Computed values

- replacement of H2O in [TiF3(H2O)3] by F⁻ to form [TiF4(H2O)2]⁻ in aqueous solution: PBE0-D3(BJ)/SMD//B3LYP-D4 with no outer waters (remark: the same calculation in ωB97M-V/SMD missed its lab check; the method's mean absolute error on like measurements is 8.8 log units) log K for binding at 25 °C 14.0